Calculated properties

According to hybrid DFT (HSE06), Pr2W2O9 (P21/c) has a density of 7.76 g cm⁻³ and an energy relative to competing phases of -5 meV/atom. In the lab, Pr2W2O9 (P21/c) shows a density of 7690 kg/m³.